PBE+D3(BJ) run on MgZn3O4 [Cm] finished: atomic volume = 12 Å³ per atom